Computed values

According to PBEsol on r2SCAN+rVV10 geometries, a free-standing (11-20) film of 6 cation layers cut from α (corundum, R-3c) Ga2O3 (indexed on a 5.0 × 5.0 × 13.4 Å cell, with 4 H2O taken up on each face per 39 Å² cell) (remark: not checked against measurements) has an energy relative to the bulk β (C2/m) phase and free H2O at 0 K of -88.8 meV per cation and an energy of the crystal that it was cut from relative to the bulk β (C2/m) phase of 24.7 meV per cation.